formula	symmetry	theory	result
cesium potassium oxide (CsK5O)	C2/c	DFT (r2SCAN)	⟨q_Bader⟩(Cs) 0.58 e; ⟨q_Bader⟩(K) 0.19 e; ⟨q_Bader⟩(O) -1.51 e
V8Al4C3N	P-3m1	DFT (r2SCAN)	⟨q_Bader⟩(V) 1.01 e; ⟨q_Bader⟩(Al) -0.28 e; ⟨q_Bader⟩(C) -1.76 e; ⟨q_Bader⟩(N) -1.71 e
C10H14Cl2F5N3Ti	C2/c	r2SCAN+rVV10	⟨q_Bader⟩(N) -1.20 e; ⟨q_Bader⟩(H) 0.10 e; ⟨q_Bader⟩(Ti) 2.05 e; ⟨q_Bader⟩(C) 0.48 e; ⟨q_Bader⟩(Cl) -0.67 e; ⟨q_Bader⟩(F) -0.68 e
intermetallic YPd4CuSn2	R-3m	DFT (r2SCAN)	⟨q_Bader⟩(Y) 1.75 e; ⟨q_Bader⟩(Pd) -0.69 e; ⟨q_Bader⟩(Cu) 0.24 e; ⟨q_Bader⟩(Sn) 0.38 e
gadolinium copper tungsten oxide (GdCuW2O8)	P-1	DFT (r2SCAN)	⟨q_Bader⟩(Gd) 2.29 e; ⟨q_Bader⟩(Cu) 0.86 e; ⟨q_Bader⟩(W) 3.04 e; ⟨q_Bader⟩(O) -1.15 e
intermetallic V2FePt3	Cmmm	DFT (r2SCAN)	⟨q_Bader⟩(V) 1.18 e; ⟨q_Bader⟩(Fe) 0.59 e; ⟨q_Bader⟩(Pt) -0.98 e
intermetallic La2Pd3Zn	Fmmm	DFT (r2SCAN)	⟨q_Bader⟩(La) 1.56 e; ⟨q_Bader⟩(Pd) -0.99 e; ⟨q_Bader⟩(Zn) -0.14 e
lithium actinium niobium nitride (LiAcNbN3)	C2/c	DFT (r2SCAN)	⟨q_Bader⟩(Li) 0.89 e; ⟨q_Bader⟩(Ac) 2.06 e; ⟨q_Bader⟩(Nb) 2.28 e; ⟨q_Bader⟩(N) -1.74 e
intermetallic Rh7Ir5	Cmmm	DFT (r2SCAN)	⟨q_Bader⟩(Rh) 0.06 e; ⟨q_Bader⟩(Ir) -0.08 e
Ca6Mg5Zn	Cmmm	DFT (r2SCAN)	⟨q_Bader⟩(Ca) 1.21 e; ⟨q_Bader⟩(Mg) -1.11 e; ⟨q_Bader⟩(Zn) -1.73 e
platinum gallium germanide (Pt6Ga8Ge)	R-3	DFT (r2SCAN)	⟨q_Bader⟩(Pt) -1.08 e; ⟨q_Bader⟩(Ga) 0.74 e; ⟨q_Bader⟩(Ge) 0.56 e
La2SrTeO7	P2_1/c	DFT (r2SCAN)	⟨q_Bader⟩(Sr) 1.64 e; ⟨q_Bader⟩(La) 2.18 e; ⟨q_Bader⟩(Te) 3.38 e; ⟨q_Bader⟩(O) -1.34 e